Simulation summary

| compound | case | method | remark | result |
|---|---|---|---|---|
| hydroxylated ($\bar{1}$11) surface of monoclinic HfO$_2$ with 2.3 terminal and 2.3 bridging OH groups per nm² | N atom (bonded to 2 C, and to Hf of the surface) of intact adsorbed imidazole, adsorbed at a surface density of 0.76 × 10¹⁴ per cm² | HSE06 ΔSCF on r2SCAN+rVV10 geometries | its lab check passed, but had no case like this | N 1s BE (vs. E$_{vac}$ of the adsorbate-free surface, one-point calibration to experiment) 405.15 eV |
| β-Si3N4(0001) with 6.0 Cl and 6.0 NH per nm² | surface N atom (bonded to 3 Si; 1.7 Å below the surface's top heavy atom; one of 3 alike) | r2SCAN ΔSCF on r2SCAN+rVV10 geometries | its lab check passed, but had no case like this | N 1s BE (vs. E$_{vac}$, one-point calibration to experiment) 402.64 eV; N 1s relative binding energy (substrate line set to zero) -0.02 eV; initial-state contribution to the N 1s core-level shift relative to the substrate peak -0.25 eV; final-state component of the N 1s CLS (referenced to the substrate line) 0.23 eV |
| clean Ru(0001) | N atom (in C10H24N3W; bonded to 2 C and W) of reacted W(NtBu)2(NMe2)2 (split into C10H24N3W (on Ru) and C2H6N (on Ru)), adsorbed at a surface density of 0.63 × 10¹⁴ per cm² | RPBE ΔSCF on r2SCAN+rVV10 geometries | its lab check passed, but had no case like this; other products may be lower | N 1s core-level binding energy (CLBE, Fermi-level reference, aligned to one measured peak) 398.20 eV |
| bare CoSi2(111), ending in a Si-Co-Si trilayer | N atom (bonded to 2 C, and to Si of the surface) of intact adsorbed pyridine, coverage 0.91 per nm² | RPBE ΔSCF on r2SCAN+rVV10 geometries | its lab check passed, but had no case like this | N 1s core-level binding energy (CLBE, Fermi-level reference, aligned to one measured peak) 399.64 eV |
| AlN(0001), with NH2 on three in four of the top Al atoms and NH3 on the rest | surface N atom (bonded to 2 H and Al, and to Al of the adsorbate; donating 2 H bonds to N; 0.1 Å above the adsorbate-free surface's top heavy atom) beside intact adsorbed AlMe2(OiPr), coverage 1.00 per nm² | PBEsol ΔSCF on r2SCAN+rVV10 geometries | its lab check passed, but had no case like this; the slab has an unscreened polarization field; the slab's own field lowers the top's lines by roughly 0.55 eV against the substrate's | N 1s BE (vs. E$_{vac}$ of the adsorbate-free surface, one-point calibration to experiment) 401.99 eV; N 1s relative binding energy (substrate line set to zero) 1.15 eV |
| clean (100) facet of the cubic polymorph of TaN (distorted structure) | N atom (in H4NSi2; bonded to 2 Si, and to Ta of the surface) of reacted trisilylamine (split into SiH2 (on N and Ta), 3 × H (on Ta) and H4NSi2 (on N and Ta)), adsorbed at a surface density of 0.65 × 10¹⁴ per cm² | r2SCAN ΔSCF on r2SCAN+rVV10 geometries | its lab check passed, but had no case like this; the thin slab distorts; the surface is metastable, as it has a lower form; the slab is probably too thin, so it may be 0.4 eV off; other products may be lower | N 1s core-level binding energy (CLBE, Fermi-level reference, aligned to one measured peak) 397.07 eV; N 1s relative binding energy (substrate line set to zero) -1.36 eV; initial-state contribution to the N 1s core-level shift relative to the substrate peak -2.33 eV; final-state component of the N 1s CLS (referenced to the substrate line) 0.97 eV |
| bare W(110) | N atom (in C6H18HfN3; bonded to 2 C and Hf, and to W of the surface; one of 2 alike) of the adsorbed product of the step Hf(NMe2)4 → Hf(NMe2)3* + NMe2*, coverage 0.88 per nm² | r2SCAN ΔSCF on r2SCAN+rVV10 geometries | its lab check passed, but had no case like this; the product may have lower forms | N 1s core-level binding energy (CLBE, Fermi-level reference, aligned to one measured peak) 398.66 eV |
| amorphous SiO$_2$ with 4.1 OH groups/nm² | N atom (in C11H24N3Zr; bonded to 2 C and Zr; N-C 1.44 Å, N-Zr 2.08 Å) of reacted ZrCp(NMe2)3 (turned into C11H24N3Zr (with H from the slab, on O)), adsorbed at a surface density of 0.69 × 10¹⁴ per cm² | HSE06 ΔSCF on r2SCAN+rVV10 geometries | its lab check passed, but had no case like this; one small patch, and a learned potential made the glass; the surface is metastable, as it has a lower form; other products may be lower | N 1s BE (vs. E$_{vac}$ of the adsorbate-free surface, one-point calibration to experiment) 402.33 eV |
| NiSi(010) (clean surface, Pnma indexing, b = shortest axis) | N atom (bonded to 2 N, and to Si of the surface) of intact adsorbed benzotriazole, adsorbed at a surface density of 0.89 × 10¹⁴ per cm² | r2SCAN ΔSCF on r2SCAN+rVV10 geometries | its lab check passed, but had no case like this; the thin slab distorts; the surface is metastable, as it has a lower form | N 1s core-level binding energy (CLBE, Fermi-level reference, aligned to one measured peak) 399.46 eV |
| clean (110)-oriented RuAl surface | N atom (bonded to 2 C and Ti, and to Ru of the surface; one of 2 alike) of intact adsorbed Ti(NMe2)4, adsorbed at a surface density of 1.00 × 10¹⁴ per cm² | PBEsol ΔSCF on r2SCAN+rVV10 geometries | its lab check passed, but had no case like this | N 1s core-level binding energy (CLBE, Fermi-level reference, aligned to one measured peak) 398.71 eV |
| amorphous InGaZnO$_4$ with 6.9 OH groups/nm² | N atom (in C2H7InNO; bonded to 2 C and In, and to Ga of the surface) of the adsorbed product of the step O-In(NMe2)2* + H2O → O-In(NMe2)(OH)* + HNMe2 (earlier: In(NMe2)3 monomer binds at O-H and loses NMe2 as HNMe2), adsorbed at a surface density of 0.86 × 10¹⁴ per cm² | HSE06 ΔSCF on r2SCAN+rVV10 geometries | its lab check passed, but had no case like this; one small patch, and a learned potential made the glass; the surface is metastable, as it has a lower form; the product may have lower forms | N 1s BE (vs. E$_{vac}$ of the adsorbate-free surface, one-point calibration to experiment) 403.91 eV |
| amorphous HfO2 between TiN(001) electrodes with 5.2 more O per nm² | N atom (bonded to 5 Ti at 2.06 to 2.13 Å; 2.2 Å into the electrode from the electrode's outer plane) in a stack | r2SCAN ΔSCF | atoms' shifts narrowly missed their lab check; one small model of the interface; the stack has a lower, rebuilt form | N 1s core-electron binding energy (CEBE) from the Fermi level, with one-line calibration to experiment 396.73 eV; XPS binding-energy shift of N 1s referenced to the average line in the electrode's interior -0.56 eV |
| gaseous tetrakis(diethylamido)hafnium (Hf(NEt2)4) | N atom (bonded to 2 C and Hf; one of 4 alike), molecule in vacuo | RPBE ΔSCF on r2SCAN+rVV10 geometries | its lab check passed, but lacked some of these elements | N 1s BE (vs. E$_{vac}$, one-point calibration to experiment) 402.45 eV; N 1s XPS peak shift in binding energy, referenced to N with 3 bonded H neighbours in NH$_3$ vapour -3.07 eV |
| clean (100)-oriented TiN surface | surface N atom (bonded to 5 Ti, and to Mo of the adsorbate; level with the adsorbate-free surface's top heavy atom) beside the adsorbed product of the step MoO2Cl2 → MoO2Cl* + Cl*, adsorbed at a surface density of 0.86 × 10¹⁴ per cm² | r2SCAN ΔSCF on r2SCAN+rVV10 geometries | its lab check passed, but had no case like this; the product may have lower forms | N 1s core-level binding energy (CLBE, Fermi-level reference, aligned to one measured peak) 397.46 eV; N 1s relative binding energy (substrate line set to zero) 0.24 eV; initial-state contribution to the N 1s core-level shift relative to the substrate peak 0.30 eV; final-state component of the N 1s CLS (referenced to the substrate line) -0.06 eV |
| hydroxylated α-Al$_2$O$_3$(0001) surface with 15.3 bridging OH groups per nm² | N atom (in C4H12NSi; bonded to H, C and Si; accepting an H bond from O) of the adsorbed product of the step O-H* + SiH2(NHtBu)2 → O-SiH2(NHtBu)* + tBuNH2, adsorbed at a surface density of 0.73 × 10¹⁴ per cm² | PBEsol ΔSCF on r2SCAN+rVV10 geometries | its lab check passed, but had no case like this; the product may have lower forms | N 1s BE (vs. E$_{vac}$ of the adsorbate-free surface, one-point calibration to experiment) 402.78 eV |
| bare Mo(110) | N atom (in H6NSi3; bonded to 3 Si, and to Mo of the surface) of reacted trisilylamine (split into H7NSi3 (on Mo) and 2 × H (on Mo)), coverage 0.89 per nm² | r2SCAN ΔSCF on r2SCAN+rVV10 geometries | its lab check passed, but had no case like this; other products may be lower | N 1s core-level binding energy (CLBE, Fermi-level reference, aligned to one measured peak) 397.26 eV |